DFT results

crystal  space group  case  theory  C$_{Q}$(¹¹B) [MHz]  η  spin-up minus spin-down electron count in the atom's Voronoi cell [electrons]  site-projected net spin of p character (PAW sphere) [electrons]
h-BN  P63/mmc  C on B's site next to C on N's site, at the measured lattice, charge -1, spin 1/2, about C2v symmetry, nucleus: B with 3 N at 1.42 to 1.45 Å, 4.35 Å from the atom with the most spin, mean of 2 alike  HSE  3.61  0.13  0.018  0.010